DFT results

clean (0001) facet of Ru, (tert-butyl)(dimethylamino)dimethylsilane adsorbed, lateral cell area: 1.01 nm²
functional: transition-state theory on optB88-vdW//r2SCAN+rVV10
remark: not checked against measurements
activation energy for molecular desorption from the Arrhenius equation at 250 °C: 1.00 eV
log10 of the molecular desorption rate constant in s⁻¹ at 150 °C: 7.9
log10 of the molecular desorption rate constant in s⁻¹ at 250 °C: 10.2
log10 of the molecular desorption rate constant in s⁻¹ at 350 °C: 11.7
log10 of the molecular desorption rate constant in s⁻¹ at 450 °C: 12.8

methyl-functionalized amorphous SiO2 (model of SiOCH) with 2.8 Si-CH3/nm² and 1.4 OH/nm², FC6H4NH2 adsorbed, lateral cell area: 1.45 nm²
functional: transition-state theory on rev-vdW-DF2//r2SCAN+rVV10
remark: not checked against measurements; one patch of a glass that a learned potential made; the slab may have a lower form
activation energy for molecular desorption from the Arrhenius equation at 250 °C: 0.80 eV
log10 of the molecular desorption rate constant in s⁻¹ at 150 °C: 8.2
log10 of the molecular desorption rate constant in s⁻¹ at 250 °C: 10.0
log10 of the molecular desorption rate constant in s⁻¹ at 350 °C: 11.3
log10 of the molecular desorption rate constant in s⁻¹ at 450 °C: 12.1